Calculated properties

According to r2SCAN+rVV10, monoclinic Tl2PaBr4Cl2 [C2/m] has a density of states effective mass for electrons of 4.3 m_0, an effective density of states at the conduction band edge at 300 K of 2.3e+20 per cm³, an E(next same-spin CB) − E(lowest CB) of 0.01 eV, an opposite-spin CB edge relative to the overall CB minimum of 0.20 eV, a hole density-of-states effective mass of 11 m_0 and a 300 K effective density of valence-band states N_V of 9.3e+20 per cm³.

At the DFT-r2SCAN level, ScInSeS [R3m] shows a density of states effective mass for electrons of 1.8 m_0, an effective density of states at the conduction band edge at 300 K of 6.1e+19 per cm³, an energy separation between the two lowest conduction bands of 0.67 eV, a hole effective mass of 0.34 m_0, a hole density-of-states effective mass of 0.48 m_0 and a 300 K effective density of valence-band states N_V of 8.4e+18 per cm³.

According to r2SCAN+rVV10, triclinic C7H12AgN5S3 [P-1] has a density of states effective mass for electrons of 3.8 m_0, an effective density of states at the conduction band edge at 300 K of 1.8e+20 per cm³, an energy separation between the two lowest conduction bands of 0.12 eV, a hole effective mass of 5.0 m_0, a hole density-of-states effective mass of 5.3 m_0 and a 300 K effective density of valence-band states N_V of 3.1e+20 per cm³.

At the DFT-r2SCAN level, orthorhombic strontium promethium aluminum oxide SrPmAl3O7 [Cmm2] shows a density of states effective mass for electrons of 0.48 m_0, an effective density of states at the conduction band edge at 300 K of 8.4e+18 per cm³, an energy separation between the two lowest conduction bands of 0.78 eV, a hole effective mass of 5.6 m_0, a hole density-of-states effective mass of 7.0 m_0 and a 300 K effective density of valence-band states N_V of 4.6e+20 per cm³.

At the DFT-r2SCAN level, monoclinic lithium copper pyrophosphate [C2/c] shows a density of states effective mass for electrons of 16 m_0, an effective density of states at the conduction band edge at 300 K of 1.6e+21 per cm³, an E(next same-spin CB) − E(lowest CB) of 3.06 eV, a hole effective mass of 16 m_0, a hole density-of-states effective mass of 13 m_0 and a 300 K effective density of valence-band states N_V of 1.2e+21 per cm³.

At the r2SCAN+rVV10 level, orthorhombic chromic anhydride [Ama2] shows a density of states effective mass for electrons of 13 m_0, an effective density of states at the conduction band edge at 300 K of 1.2e+21 per cm³, an energy separation between the two lowest conduction bands of 0.42 eV, a hole effective mass of 2.5 m_0, a hole density-of-states effective mass of 7.8 m_0 and a 300 K effective density of valence-band states N_V of 5.5e+20 per cm³.

At the r2SCAN+rVV10 level, orthorhombic GeSCl2 [Pnna] shows a density of states effective mass for electrons of 0.67 m_0, an effective density of states at the conduction band edge at 300 K of 1.4e+19 per cm³, an energy separation between the two lowest conduction bands of 0.00 eV, a hole effective mass of 4.0 m_0, a hole density-of-states effective mass of 5.3 m_0 and a 300 K effective density of valence-band states N_V of 3.1e+20 per cm³.

At the r2SCAN+rVV10 level, monoclinic potassium magnesium uranium selenide K3Mg2USe6 [C2/m] shows a density of states effective mass for electrons of 8.2 m_0, an effective density of states at the conduction band edge at 300 K of 5.9e+20 per cm³, an E(next same-spin CB) − E(lowest CB) of 0.01 eV, a hole density-of-states effective mass of 23 m_0, a 300 K effective density of valence-band states N_V of 2.8e+21 per cm³ and an E(VB) − E(VB−1) in the spin channel of the valence-band maximum of 0.12 eV.

According to DFT-r2SCAN, cubic Ba6PoO8 [Fm-3m] has a density of states effective mass for electrons of 1.7 m_0, an effective density of states at the conduction band edge at 300 K of 5.4e+19 per cm³, an energy separation between the two lowest conduction bands of 0.00 eV, a hole effective mass of 2.1 m_0, a hole density-of-states effective mass of 8.5 m_0 and a 300 K effective density of valence-band states N_V of 6.2e+20 per cm³.

At the DFT-r2SCAN level, tetragonal magnesium cadmium zinc oxide Mg6CdZnO8 [P4/mmm] shows a density of states effective mass for electrons of 0.30 m_0, an effective density of states at the conduction band edge at 300 K of 4.1e+18 per cm³, an energy separation between the two lowest conduction bands of 3.09 eV, a hole effective mass of 0.66 m_0, a hole density-of-states effective mass of 1.7 m_0 and a 300 K effective density of valence-band states N_V of 5.5e+19 per cm³.

At the DFT-r2SCAN level, monoclinic Nb2O2(Se2O5)(SeO3)2 [Pc] shows a density of states effective mass for electrons of 2.3 m_0, an effective density of states at the conduction band edge at 300 K of 8.8e+19 per cm³, an energy separation between the two lowest conduction bands of 0.08 eV, a hole effective mass of 3.1 m_0, a hole density-of-states effective mass of 4.1 m_0 and a 300 K effective density of valence-band states N_V of 2.1e+20 per cm³.

At the DFT-r2SCAN level, Na3ErV2O8 [P21/c] shows a density of states effective mass for electrons of 2.4 m_0, an effective density of states at the conduction band edge at 300 K of 9.5e+19 per cm³, an energy separation between the two lowest conduction bands of 0.03 eV, a hole effective mass of 7.8 m_0, a hole density-of-states effective mass of 8.6 m_0 and a 300 K effective density of valence-band states N_V of 6.3e+20 per cm³.

According to DFT-r2SCAN, triclinic silver lead fluoride AgPbF6 [P-1] has a density of states effective mass for electrons of 20 m_0, an effective density of states at the conduction band edge at 300 K of 2.2e+21 per cm³, an E(next same-spin CB) − E(lowest CB) of 0.86 eV, a hole effective mass of 3.3 m_0, a hole density-of-states effective mass of 3.2 m_0 and a 300 K effective density of valence-band states N_V of 1.4e+20 per cm³.

According to DFT-r2SCAN, trigonal CdRuTeO6 [P-31c] has a density of states effective mass for electrons of 3.8 m_0, an effective density of states at the conduction band edge at 300 K of 1.8e+20 per cm³, an E(next same-spin CB) − E(lowest CB) of 0.38 eV, a hole effective mass of 3.5 m_0, a hole density-of-states effective mass of 12 m_0 and a 300 K effective density of valence-band states N_V of 1e+21 per cm³.

At the r2SCAN+rVV10 level, monoclinic C4H12ORe [C2/c] shows a density of states effective mass for electrons of 18 m_0, an effective density of states at the conduction band edge at 300 K of 1.9e+21 per cm³, an E(next same-spin CB) − E(lowest CB) of 0.00 eV, a hole effective mass of 24 m_0, a hole density-of-states effective mass of 14 m_0 and a 300 K effective density of valence-band states N_V of 1.3e+21 per cm³.

According to DFT-r2SCAN, orthorhombic bismuth copper nickel selenide BiCuNiSe3 [P2_12_12_1] has a density of states effective mass for electrons of 0.69 m_0, an effective density of states at the conduction band edge at 300 K of 1.4e+19 per cm³, an energy separation between the two lowest conduction bands of 0.27 eV, a hole effective mass of 1.1 m_0, a hole density-of-states effective mass of 2.3 m_0 and a 300 K effective density of valence-band states N_V of 8.8e+19 per cm³.